DFT results

r²SCAN gives monoclinic Ca$_6$AgIn$_5$ (space group P2/m, monoclinic) an interband ε2 (0.5 eV) of 43, an interband ε2 (0.75 eV) of 21, an interband ε2 (1 eV) of 13, an interband ε2 (1.25 eV) of 13, an interband ε2 (1.5 eV) of 12 and an interband ε2 (2 eV) of 11.